When an O atom (bonded to 1 H at 0.97 Å and 1 Si at 1.60 Å with an angle of 125°; bonded to the added H; 1.2 Å into the amorphous SiO2 from the interface at the C face (000-1) of 4H-SiC) at interstitial H (charge 0; spin moment 1 μB; 1.0 Å into the amorphous SiO2 from the interface at the C face (000-1) of 4H-SiC) in a stack of nitrided SiO2 on the polar faces of 4H-SiC is calculated with DFT-HSE06 (remark: one small model of the interface; the H stays a proton, with its electrons on the stack's own atoms), the O IAO charge (ground state) is -0.83 e.

When B on Si's site in alpha-Si3N4 in P31c (on the 6c site with 4 N neighbours at a mean 1.73 Å) is calculated with DFT-HSE06 (remark: not checked against measurements), the spectral width of the emission at T = 300 K (e⁻ capture, initial q = 0) is 0.68 eV.

We ran r²SCAN (VASP) on Pb_Si at the (111) intrinsic stacking fault in cubic Si in Fd-3m (charge 0) and found that its Bader charge of Pb at the site nearest the fault plane is -0.1 e, its minimum Pb–Si separation for the site nearest the fault plane is 2.585 Å, its off-center displacement of Pb at the site closest to the fault plane is 0.02 Å, its Bader charge on Pb in the bulk-like region far from the fault is -0.2 e, its shortest Pb–Si bond length far from the fault is 2.574 Å and its distance of the Pb atom from its ideal site in the bulk-like region far from the fault is 0.00 Å.

When RuO4 adsorbed on a full inhibitor layer of acetic acid (bound by AcOH + OH* → C2H3O2* + H2O; 3.4 per nm²), less one molecule per cell, on amorphous SiO2 film surface with an areal OH density of 4.1/nm² (1.45 nm² cell) is calculated with transition-state theory on r²SCAN+rVV10 (remark: not checked against measurements; one patch of a glass that a learned potential made; the slab has a lower form; with estimated vibrations), the Arrhenius activation energy of molecular desorption at 250 °C is 0.43 eV, the log10 of the pre-exponential factor for molecular desorption in s⁻¹ at 250 °C is 15.4, the log10 of the molecular desorption rate constant in s⁻¹ at 150 °C is 10.2, the log10 of the molecular desorption rate constant in s⁻¹ at 250 °C is 11.2 and the log10 of the molecular desorption rate constant in s⁻¹ at 350 °C is 11.9.